DFT results

At the PBEsol level, a (110) surface slab of Ta$_{2}$AuAl (thickness: approx. 8 Å) shows a lattice parameter a of 4.022 angstrom, a unit-cell edge length b of 8.292 angstrom, an average nearest-neighbor distance ⟨d$_{NN}$⟩ of 2.723 angstrom and a z$_{max}$ − z$_{min}$ of the atomic positions of 6.309 angstrom.

According to MACE-MPA-0 (machine-learned potential), hexagonal HfZr$_{5}$O$_{6}$ (No. 189) (remark: doubtful: it relaxed to a cell whose proportions differ from the given one's by over 8%) has a volume of 13.2 Å^3/atom.

At the LDA+U level, the (100) surface plane of tetragonal YBiV$_{2}$O$_{8}$ (No. 119) (thickness t = 3.6 Å) shows an ionization energy of 7.30 eV.

At the r²SCAN-L level, V$_{\mathrm{Al}}^{0}$ in trigonal Zr$_{3}$CoPtNiAl$_{3}$ (No. 143) (27 atoms per supercell) (remark: doubtful: the average over energy may be far from the value at the Fermi level itself, and can even change the other way) shows an electronic density of states near the Fermi level (within about 0.4 eV) of 0.563 states/eV per atom.